[scalar-relativistic PBE0] an isolated pair of neutral Be and Se atoms, lowest electronic state found, relative to the separate atoms (remark: not checked against measurements): V(r = 0.1 Å) = 9496.0 eV, V(r = 0.125 Å) = 6585.1 eV, V(r = 0.15 Å) = 4762.0 eV, V(r = 0.2 Å) = 2711.4 eV, V(r = 0.25 Å) = 1693.3 eV, V(r = 0.3 Å) = 1141.3 eV
[DFT-HSE06] α-Al2O3 (R-3c, No. 167), As incorporated on the O sublattice (As_O): d_min(As–Al), q = 0 = 2.14 Å, arsenic displacement from the lattice site in the 0 charge state = 0.21 Å, d_min(As–Al), q = -1 = 2.12 Å, arsenic displacement from the lattice site in the -1 charge state = 0.16 Å
[transition-state theory on rev-vdW-DF2//r2SCAN+rVV10] TiN(100) (clean surface), MoCl5 adsorbed on a full inhibitor layer of 1-hexyne (bound by BuCCH → C6H9* + ½ H2; 5.6 per nm²), less one molecule per cell,, 1.78 nm² surface unit cell, gas-phase pressure of 10 Pa (remark: not checked against measurements; the adsorbed precursor is ionized, so this holds only at about one per cell; with estimated vibrations): log10 of the equilibrium fractional coverage by the intact molecule at 400 °C, ignoring reactions = -4.2
[rev-vdW-DF2//r2SCAN+rVV10] otherwise H-covered Si0.75Ge0.25(001)-2×1, strained to the lattice of Si (−1.0%), reaction Cl* + H* → HCl(g) (recombinative desorption) at the two atoms of one dimer (Si-Cl and Ge-H), 2.36 nm² cell (remark: r2SCAN+rVV10 missed its lab check on barriers; no saddle was found; one random arrangement of the alloy): ΔE‡ = 2.32 eV
[DFT-r2SCAN] LiNbO3 (R3c, No. 161), LiNbO3-type phase, stretched in the [10-1-1] direction under uniaxial stress conditions: true tensile stress σ at ε = 11.2% = 7.63 GPa, true tensile stress σ at ε = 12.5% = 7.10 GPa
[r2SCAN-D4//ωB97X-D3(BJ)] dissociative (e,2e) reaction of gas-phase HfCl3(NSi2H6) leading to atomic Cl and rearranged HfCl2(NSi2H6)⁺ (remark: not checked against measurements): 0 K thermochemical limit for the reaction = 11.58 eV
[r2SCAN+rVV10] AlN(10-10), with one OH on each top Al and one H on each top N, after adsorbing 8.6 HCl per nm², 0.93 nm² supercell (remark: a rebuilt layer, which a real surface needn't reach; the starting surface has a lower form): q_H from Bader charge analysis, averaged over added H with 1 O in the first coordination shell = 0.64 e, r(H-O), average bond length for added H atoms bonded to 1 O = 1.014 Å
[DFT-r2SCAN] wurtzite ZnO, Se incorporated on the O sublattice (Se_O), charge 0, atom: O with 4 Zn at 1.98 to 1.99 Å, 5.2 Å from the defect: ground-state partial charge on oxygen from Bader analysis = -1.28 e, Δq_Bader(O) relative to the pristine bulk = -0.01 e
[LAK + Boltzmann transport with a constant mean free path] Li7Sn2 (Cmmm, No. 65), r²SCAN geometry, c < a < b setting (remark: the same calculation in r2SCAN missed its lab check; a component's sign depends on the scattering that is assumed; so anisotropic that a polycrystal's value can lie far from the mean): ordinary R_H at 295 K (H ∥ a, low-field limit, negative if electron-like) = 0.223 ×10⁻¹⁰ m³/C, ordinary Hall coefficient for B ∥ b and ω_cτ ≪ 1 at 295 K (R_H < 0 for electrons) = -4.23 ×10⁻¹⁰ m³/C, low-field ordinary Hall coeff. (295 K, B ∥ c, n-type negative) = -8.07 ×10⁻¹⁰ m³/C, 295 K ordinary Hall coeff. (low field, avg. over directions, − for electrons, + for holes) = -4.02 ×10⁻¹⁰ m³/C
[a collision-limit estimate on r2SCAN-D4//PBE0-D3(BJ)] gas-phase reaction Zr(NMe2)(OiPr)3 → Zr(OiPr)3 + NMe2 (remark: not checked against measurements): log10 of the upper limit to the high-pressure-limit rate constant (s⁻¹) at 200 °C = -16.0, log10 of the upper limit to the high-pressure-limit rate constant (s⁻¹) at 300 °C = -9.6, log10 of the upper limit to the high-pressure-limit rate constant (s⁻¹) at 400 °C = -5.1
[r2SCAN-D4//ωB97X-D3(BJ)] gaseous NCl3, name: nitrogen trichloride (remark: not checked against measurements): adiabatic ionization energy = 9.41 eV, vertical electron affinity = 1.30 eV, adiabatic electron affinity (anion strongly elongated) = 2.72 eV, negative-ion vertical detachment energy (ion considerably stretched) = 3.63 eV
[RPBE//rev-vdW-DF2] SiH2 adsorbed on Ru(10-15) (remark: the same calculation in rev-vdW-DF2 missed its lab check; some starts fell apart, so it may be short-lived): ΔE_f [SiH4(g)/H2(g) reference] = -1.61 eV
[r2SCAN+SOC + Boltzmann transport with a constant mean free path] CaAu2Ge2 (I4/mmm, No. 139), r2SCAN-relaxed structure (remark: the same calculation in r2SCAN missed its lab check): ordinary R_H at 295 K (H ∥ a, low-field limit, negative if electron-like) = 1.62 ×10⁻¹⁰ m³/C, low-field ordinary Hall coeff. (295 K, B ∥ c, n-type negative) = -0.894 ×10⁻¹⁰ m³/C, 295 K ordinary Hall coeff. (low field, avg. over directions, − for electrons, + for holes) = 0.784 ×10⁻¹⁰ m³/C
[harmonic transition-state theory on rev-vdW-DF2] AlCl4* → AlCl3* + Cl* on Al/Rh-terminated RhAl(110) (remark: this method missed its lab check on barriers): log10(k_1/s⁻¹), forward step, T = 200 °C = 7.3, log10(k_1/s⁻¹), forward step, T = 300 °C = 8.2, log10(k_1/s⁻¹), forward step, T = 400 °C = 8.8, log10 of the backward rate constant in site⁻¹ s⁻¹ at 300 °C and unit coverages = 4.3
[PBEsol ΔSCF on r2SCAN+rVV10 geometries] gaseous benzaldehyde, O atom (bonded to C), free gas-phase molecule: O 1s core-electron binding energy (CEBE) relative to vacuum after calibration to a single measured line = 537.50 eV, O 1s core-level shift with respect to O bound to 2 H atoms in gaseous H2O = -2.40 eV
[CCSD(T)//ωB97X-D3(BJ)] the gas-phase dissociation SiFCl2I → SiFCl2 + I (remark: not checked against measurements): bond dissociation energy (BDE) at 0 K = 3.17 eV
[PBEsol on HSE06 geometries] SiO2 film on the Si(001) substrate in model 2, interstitial H (charge +1; 0.2 Å into the Si from the interface; nearest its centre are H at 0.0 Å, Si at 1.6 Å and Si at 1.7 Å) in a stack (remark: atoms' shifts narrowly missed their lab check; one small model of the interface; includes a wider rearrangement of the stack; atoms move off their sites): change in initial-state O 1s binding energy caused by the defect at one atom 3.7 Å from its centre = 0.54 eV, change in initial-state Si 2p binding energy caused by the defect at one atom 3.7 Å from its centre = 0.56 eV, change in initial-state Si 2p binding energy caused by the defect at one atom 3.8 Å from its centre = 0.53 eV
[PBE0-D3(BJ)//ωB97X-D3(BJ)] gas-phase dissociative ionization e⁻ + 1-C6H12 → CH2CHCH2CH2CH2 + CH3⁺ + 2 e⁻, parent molecule: 1-hexene: 0 K thermochemical limit for the reaction = 13.66 eV
[DFT-PBEsol] sinoite (Si2N2O), interstitial H (H_i) diffusion, path: the lowest for long-range travel along one line, charge +1 (remark: a rival form or path lies close; not checked against measurements): pressure derivative of the migration barrier, dE_m/dP = 4.6 Å³, strain derivative of the migration barrier for biaxial strain in the (001) plane (tensile positive) = -50 meV/%, strain derivative of the migration barrier for uniaxial stress along [100] (tensile strain positive) = 11 meV/%
[rev-vdW-DF2] Ir(CH3C(CH2)CH3)F5 adsorbed on a (110)-oriented IrAl substrate with a mixed Al/Ir terminating layer: q_Bader(ads) = -1.75 e, ΔΦ upon adsorption (1 adsorbate per 1.79 nm²) = -0.01 eV, highest harmonic vibrational frequency of the adsorbate = 3083 cm⁻¹
[rev-vdW-DF2] EtCp adsorbed on Co/Si-terminated CoSi2(110): q_Bader(ads) = -0.58 e, ΔΦ upon adsorption (1 adsorbate per 1.21 nm²) = -0.73 eV, highest harmonic vibrational frequency of the adsorbate = 3119 cm⁻¹
[r2SCAN+rVV10] anatase TiO2 with 4 Al for Ti and 2 O vacancies in 12 formula units, one quasi-random cell, stress-free, space group P1 (remark: not checked against measurements): average Ti bond length = 1.905 Å, minimum bond length around Ti = 1.712 Å, ECoN(Ti) = 5.1, max. Ti displacement from ideal site = 0.39 Å, average Al bond length = 1.832 Å, minimum bond length around Al = 1.759 Å
[PBEsol + Boltzmann transport with a constant mean free path] orthorhombic PdGe, relaxed using the r2SCAN functional, b the shortest axis and c the longest (remark: the same calculation in r2SCAN missed its lab check): Hall carrier concentration n_H at 295 K (from the magnitude of the mean R_H) = 5.24 ×10²² cm⁻³, μ_H/λ at 295 K (mean free path λ in nm) = 0.778 cm2/V·s
[RPBE//r2SCAN+rVV10] bare W(110), reaction MoF6 → MoF4* + F* + F* (in which further bonds part too), 1.13 nm² cell (remark: r2SCAN+rVV10 missed its lab check on barriers; a higher saddle may lie on the way; a structure isn't fully relaxed; its electronic state is in doubt; other bonds change too; the saddle may be that of another motion): transition-state energy relative to the adsorbed state = 0.10 eV, E_TS − E(separated reactants) = -1.26 eV